formula  symmetry  case  theory  remark  ΔEf [eV]
AgPd3La2P4  P-4m2, tetragonal  V_{Pd}× defect (4-fold site), 40-atom cell, from the pure elements  optB86b-vdW  doubtful: it includes the strain energy of another functional's geometry  1.35
PtSnGe  F-43m, cubic  Ge_{Sn}× defect, 24-atom cell, from the pure elements  MS-B86bl  doubtful: it includes the strain energy of another functional's geometry  0.21
Pt2Sc2Ba  I4/mmm, tetragonal  Sc_{Pt}× defect, 25-atom cell, from the pure elements  r2SCAN+SOC  doubtful: it includes the strain energy of another functional's geometry  4.15
NiIr9Fe2  P4/mmm, tetragonal  Ni_{Fe}× defect, 48-atom cell, from the pure elements  PBEsol  doubtful: the cells may be in different spin or electronic states, so their differences needn't come from the stated change  0.38
BeGePAs  Cc, monoclinic  Ge_{As}× defect, 40-atom cell, from the pure elements  r²SCAN  -  1.49
Ru2MgGe2  P4/mbm, tetragonal  Ru_{Mg}× defect, 30-atom cell, from the pure elements  HSE06  doubtful: it includes the strain energy of another functional's geometry  0.44
PbCoRuO6  P312, trigonal  He_{i}× defect, 27-atom cell, from the pure elements  r2SCAN-L  doubtful: it includes the strain energy of another functional's geometry  0.85
CuBaSi  P4/nmm, tetragonal  V_{Si}× defect, 24-atom cell, from the pure elements  r²SCAN  -  1.25
Bi2Sb4Se3Te6  P3m1, trigonal  V_{Te}× defect (site 1 of 6), 45-atom cell, from the pure elements  rVV10  -  1.52
Bi2Mg2Ba  I4/mmm, tetragonal  V_{Bi}× defect, 45-atom cell, from the pure elements  PBEsol+D3(BJ)  doubtful: it includes the strain energy of another functional's geometry  2.69
SnPbSSe  P2/m, monoclinic  V_{Pb}× defect (next to 4 S and 2 Se), 32-atom cell, from the pure elements  MACE-MPA-0 (machine-learned potential)  -  0.78
Sn3NiIr2Sc3  P31m, trigonal  Sn_{Ir}× defect, 27-atom cell, from the pure elements  PET-OMat-S (machine-learned potential)  -  1.54
CaLa5S8  I-4  neutral S interstitial, 28-atom cell, from the pure elements  optPBE-vdW  doubtful: it includes the strain energy of another functional's geometry  0.51
Ni2GaS3  Cc  neutral Ga-on-Ni antisite (site 2 of 2), 36-atom cell, from the pure elements  HSE06  doubtful: it includes the strain energy of another functional's geometry  -1.37
Ti2PtAl3  Imma  neutral Ti vacancy (next to 10 Al and 2 Ti), 24-atom cell, from the pure elements  WC  doubtful: it includes the strain energy of another functional's geometry  2.44
CoSrSi  P4/nmm, tetragonal  N_{i}× defect, 24-atom cell, from the pure elements  r2SCAN+SOC  -  -1.65